Task: estimate the HSE06 on r²SCAN geometries result for an O atom (bonded to 3 Ga; 3.54 Å from the defect) at interstitial H (charge -1; as a hydroxyl; nearest metals Ga at 2.4 Å, Zn at 2.4 Å, Ga at 2.7 Å, Ga at 2.8 Å and Ga at 2.8 Å) in amorphous gallium zinc oxide with an atomic Ga:Zn ratio of 1:1 (remark: such values missed their lab check; a learned potential made the glass; metals trap two of the electrons, and in HSE06 such forms are almost never as stable as charge +1; includes a lasting rearrangement of the glass).
Answer: ¹⁷O quadrupole coupling constant (C_Q) 4.36 MHz

Task: estimate the HSE06 result for wurtzite GaN alloyed with Sc at 25% of cation sites, with Sc filling contiguous (0001) planes in turn (stress-free, Ga36Sc12N48 cell) (remark: not checked against measurements).
Answer: static relative permittivity ε_r normal to c at constant strain 10.36 and static k value along c at fixed strain 11.07

Task: estimate the rev-vdW-DF2 result for *CH3OH + *F → *CH3O + *HF on Mo(110) (remark: this method missed its lab check; a lower minimum lies just before the saddle).
Answer: ΔE‡ from the separately adsorbed reactants 0.43 eV

Q: What does LAK on r²SCAN geometries give for an In atom (bonded to 5 O at 2.07 to 2.16 Å) in amorphous In-Ga-Zn oxide (In:Ga:Zn = 3:1:2) (defect-free, quenched sample 2) (remark: such values missed their lab check, which had only other elements; a learned potential made the glass)?
A: The C_Q (e²qQ/h) of ¹¹⁵In is -165 MHz.